DFT results

crystal  case  theory  remark  hole optical effective mass [m_e]  ωp (unscreened) [eV]
heavily thallium-doped SiGe (F-43m, 1.5×10²¹ dopant atoms/cm³ on 6.25% of the germanium sites)  ordered alloy, periodic array of neutral dopants, at the undoped r2SCAN lattice, no spin-orbit coupling  HSE06 on r2SCAN geometries  this method missed its lab check; the mass is rough, as the band is strongly mixed  0.346  2.42
As-doped 2H-MoSe2 (P63/mmc, 6.25% of Se sites substituted, 2.0×10²¹ cm⁻³)  bulk layered crystal, periodic array of neutral dopants, at the undoped r2SCAN+rVV10 lattice, no spin-orbit coupling  TASK on r2SCAN+rVV10 geometries  the same calculation in HSE06 missed its lab check; the sampled k-points may miss some valleys  1.06  1.62
2H-MoS2:Nb (P63/mmc, [Nb] = 3.7×10²⁰ cm⁻³, 2% of Mo sites)  bulk layered crystal, periodic array of neutral dopants, at the undoped r2SCAN+rVV10 lattice, no spin-orbit coupling  r2SCAN on r2SCAN+rVV10 geometries  the same calculation in HSE06 missed its lab check  0.800  0.797
Ge-site-doped SiGe (F-43m) with 8.7×10²⁰ B atoms per cm³ (3.7% of that sublattice)  ordered alloy, periodic array of neutral dopants, at the undoped r2SCAN lattice, no spin-orbit coupling  HSE06 on r2SCAN geometries  this method missed its lab check  0.328  1.91
2H-WS2:N (P63/mmc, [N] = 5.7×10²⁰ cm⁻³, 1.56% of S sites)  bulk layered crystal, periodic array of neutral dopants, at the undoped r2SCAN+rVV10 lattice, no spin-orbit coupling  LAK on r2SCAN+rVV10 geometries  the same calculation in HSE06 missed its lab check; the mass is rough, as the band is strongly mixed  0.876  0.951
2H-MoSe2:As (P63/mmc, [As] = 3.2×10²⁰ cm⁻³, 1% of Se sites)  bulk layered crystal, periodic array of neutral dopants, at the undoped r2SCAN+rVV10 lattice, no spin-orbit coupling  TASK on r2SCAN+rVV10 geometries  the same calculation in HSE06 missed its lab check  0.953  0.684
2H-WS2:P (P63/mmc, [P] = 7.7×10²⁰ cm⁻³, 2.08% of S sites)  bulk layered crystal, periodic array of neutral dopants, at the undoped r2SCAN+rVV10 lattice, no spin-orbit coupling  LAK on r2SCAN+rVV10 geometries  the same calculation in HSE06 missed its lab check  0.802  1.15
2H-MoSe2:P (P63/mmc, [P] = 5.0×10²⁰ cm⁻³, 1.56% of Se sites)  bulk layered crystal, periodic array of neutral dopants, at the undoped r2SCAN+rVV10 lattice, no spin-orbit coupling  r2SCAN on r2SCAN+rVV10 geometries  the same calculation in HSE06 missed its lab check; the mass is rough, as the band is strongly mixed; the sampled k-points may miss some valleys  1.19  0.764
As-doped 2H-MoS2 (P63/mmc, 6.25% of S sites substituted, 2.3×10²¹ cm⁻³)  bulk layered crystal, periodic array of neutral dopants, at the undoped r2SCAN+rVV10 lattice, no spin-orbit coupling  LAK on r2SCAN+rVV10 geometries  the same calculation in HSE06 missed its lab check; the band is ill-defined at some k-points; the mass is rough, as the band is strongly mixed  1.04  1.75
Nb-doped 2H-MoTe2 (P63/mmc, 12.5% of Mo sites substituted, 1.6×10²¹ cm⁻³)  bulk layered crystal, periodic array of neutral dopants, at the undoped r2SCAN+rVV10 lattice, no spin-orbit coupling  HSE06 on r2SCAN+rVV10 geometries  this method missed its lab check; the band is ill-defined at some k-points; the mass is rough, as the band is strongly mixed; the sampled k-points may miss some valleys  1.28  1.32
3C-SiC (F-43m) with B on 0.926% of the Si sites (4.5×10²⁰ cm⁻³)  periodic array of neutral dopants, at the undoped r2SCAN lattice, no spin-orbit coupling  TASK on r2SCAN geometries  the same calculation in HSE06 missed its lab check  0.672  0.959
heavily B-doped Si3Ge (P-4m2) with 2.08% substitution on the Si sublattice (7.5×10²⁰ cm⁻³)  ordered alloy, periodic array of neutral dopants, site beside 4 Si, at the undoped r2SCAN lattice, site symmetry -42m, no spin-orbit coupling  LAK on r2SCAN geometries  the same calculation in HSE06 missed its lab check; another form is close in energy, and other methods may prefer it  0.361  1.70
F-43m 3C-SiC with Ga impurities filling 3.12% of the Si sites (N_Ga = 1.5×10²¹ cm⁻³)  periodic array of neutral dopants, at the undoped r2SCAN lattice, no spin-orbit coupling  HSE06 on r2SCAN geometries  this method missed its lab check  0.707  1.72
Nb-doped 2H-WSe2 (P63/mmc, 12.5% of W sites substituted, 2.0×10²¹ cm⁻³)  bulk layered crystal, periodic array of neutral dopants, at the undoped r2SCAN+rVV10 lattice, no spin-orbit coupling  r2SCAN on r2SCAN+rVV10 geometries  the same calculation in HSE06 missed its lab check; the sampled k-points may miss some valleys  0.949  1.71
Ge-site-doped SiGe (F-43m) with 7.3×10²⁰ Tl atoms per cm³ (3.12% of that sublattice)  ordered alloy, periodic array of neutral dopants, at the undoped r2SCAN lattice, no spin-orbit coupling  TASK on r2SCAN geometries  the same calculation in HSE06 missed its lab check  0.299  1.84
2H-WS2:V (P63/mmc, [V] = 7.7×10²⁰ cm⁻³, 4.17% of W sites)  bulk layered crystal, periodic array of neutral dopants, at the undoped r2SCAN+rVV10 lattice, no spin-orbit coupling  r2SCAN on r2SCAN+rVV10 geometries  the same calculation in HSE06 missed its lab check  0.822  1.13
GaN:Zn (P6_3mc, N_Zn = 6.1×10²⁰ cm⁻³, substitutional on 1.39% of the Ga sublattice)  periodic array of neutral dopants, at the undoped r2SCAN lattice, no spin-orbit coupling  r2SCAN  the same calculation in HSE06 missed its lab check; the mass is rough, as the band is strongly mixed  1.71  0.701
F-43m 3C-SiC with Al impurities filling 3.12% of the Si sites (N_Al = 1.5×10²¹ cm⁻³)  periodic array of neutral dopants, at the undoped r2SCAN lattice, no spin-orbit coupling  LAK on r2SCAN geometries  the same calculation in HSE06 missed its lab check  0.753  1.66
indium-doped 4H-SiC (P6_3mc) containing 1.0×10²¹ cm⁻³ of substitutional In_Si (2.08% of that sublattice)  periodic array of neutral dopants, site beside 4 C (hexagonal), at the undoped r2SCAN lattice, site symmetry 3m, no spin-orbit coupling  LAK on r2SCAN geometries  the same calculation in HSE06 missed its lab check; another form is close in energy, and other methods may prefer it; the mass is rough, as the band is strongly mixed  1.53  0.955
2H-MoSe2:Nb (P63/mmc, [Nb] = 6.7×10²⁰ cm⁻³, 4.17% of Mo sites)  bulk layered crystal, periodic array of neutral dopants, at the undoped r2SCAN+rVV10 lattice, no spin-orbit coupling  r2SCAN on r2SCAN+rVV10 geometries  the same calculation in HSE06 missed its lab check; the sampled k-points may miss some valleys  1.05  0.938
2H-MoS2:Ta (P63/mmc, [Ta] = 7.7×10²⁰ cm⁻³, 4.17% of Mo sites)  bulk layered crystal, periodic array of neutral dopants, at the undoped r2SCAN+rVV10 lattice, no spin-orbit coupling  r2SCAN on r2SCAN+rVV10 geometries  the same calculation in HSE06 missed its lab check  0.896  1.09
Si-site-doped SiGe (F-43m) with 8.7×10²⁰ Ga atoms per cm³ (3.7% of that sublattice)  ordered alloy, periodic array of neutral dopants, at the undoped r2SCAN lattice, no spin-orbit coupling  TASK on r2SCAN geometries  the same calculation in HSE06 missed its lab check  0.302  1.99
Nb-doped 2H-MoS2 (P63/mmc, 12.5% of Mo sites substituted, 2.3×10²¹ cm⁻³)  bulk layered crystal, periodic array of neutral dopants, at the undoped r2SCAN+rVV10 lattice, no spin-orbit coupling  r2SCAN on r2SCAN+rVV10 geometries  the same calculation in HSE06 missed its lab check; the band is ill-defined at some k-points  0.929  1.85
2H-WSe2:Ta (P63/mmc, [Ta] = 5.0×10²⁰ cm⁻³, 3.12% of W sites)  bulk layered crystal, periodic array of neutral dopants, at the undoped r2SCAN+rVV10 lattice, no spin-orbit coupling  r2SCAN on r2SCAN+rVV10 geometries  the same calculation in HSE06 missed its lab check; the sampled k-points may miss some valleys  0.917  0.870
heavily In-doped Si3Ge (P-4m2) with 2.08% substitution on the Ge sublattice (2.5×10²⁰ cm⁻³)  ordered alloy, periodic array of neutral dopants, at the undoped r2SCAN lattice, no spin-orbit coupling  r2SCAN  the same calculation in HSE06 missed its lab check  0.334  1.02
heavily aluminum-doped 3C-SiC (F-43m) with 0.926% silicon-site substitution (4.5×10²⁰ cm⁻³)  periodic array of neutral dopants, at the undoped r2SCAN lattice, no spin-orbit coupling  TASK on r2SCAN geometries  the same calculation in HSE06 missed its lab check  0.690  0.946
SiGe (F-43m) with B on 3.7% of the Si sites (8.7×10²⁰ cm⁻³)  ordered alloy, periodic array of neutral dopants, at the undoped r2SCAN lattice, no spin-orbit coupling  HSE06 on r2SCAN geometries  this method missed its lab check  0.326  1.92
4H-SiC (P63mc) at a substitutional Al doping level of 7.6×10²⁰/cm³ (1.56% of Si lattice sites)  periodic array of neutral dopants, site beside 4 C (hexagonal), at the undoped r2SCAN lattice, site symmetry 3m, no spin-orbit coupling  LAK on r2SCAN geometries  the same calculation in HSE06 missed its lab check; another form is close in energy, and other methods may prefer it  1.17  0.945
Ge-site-doped SiGe (F-43m) with 2.2×10²⁰ In atoms per cm³ (0.926% of that sublattice)  ordered alloy, periodic array of neutral dopants, at the undoped r2SCAN lattice, no spin-orbit coupling  r2SCAN  the same calculation in HSE06 missed its lab check  0.300  0.999
heavily Ga-doped Si3Ge (P-4m2) with 2.08% substitution on the Si sublattice (7.5×10²⁰ cm⁻³)  ordered alloy, periodic array of neutral dopants, site beside 2 Si and 2 Ge, at the undoped r2SCAN lattice, site symmetry mm2, no spin-orbit coupling  TASK on r2SCAN geometries  the same calculation in HSE06 missed its lab check; another form is close in energy, and other methods may prefer it  0.318  1.81
bulk GaN (P63mc) in which magnesium occupies 6.25% of the gallium positions (impurity density 2.7×10²¹ cm⁻³)  periodic array of neutral dopants, at the undoped r2SCAN lattice, no spin-orbit coupling  TASK on r2SCAN geometries  the same calculation in HSE06 missed its lab check; the mass is rough, as the band is strongly mixed  1.83  1.44
Si3Ge (P-4m2) with In on 4.17% of the Si sites (1.5×10²¹ cm⁻³)  ordered alloy, periodic array of neutral dopants, site beside 2 Si and 2 Ge, at the undoped r2SCAN lattice, site symmetry mm2, no spin-orbit coupling  TASK on r2SCAN geometries  the same calculation in HSE06 missed its lab check; another form is close in energy, and other methods may prefer it; the mass is rough, as the band is strongly mixed  0.349  2.44